Calculated properties

Formula, Symmetry, Functional, Band gap pressure coefficient [meV/GPa], Theoretical band-gap deformation potential dE_g/d ln V [eV], Theoretical derivative of the smallest direct gap with respect to ln V [eV], Bulk modulus [GPa]
Y₄N₂SeS₂, "C2/m, no. 12", r2SCAN, -44.9, 3.54, 3.89, 78.9
maghrebite (MgAl₂(AsO₄)₂(OH)₂·8H₂O), -, r2SCAN, 84.2, -4.63, -4.85, 54.9